Calculated properties

Within revTPSS, antiperovskite Fe3RhN (space group Pm-3m, #221) is found to have a cell volume per atom of 11 Å³/atom.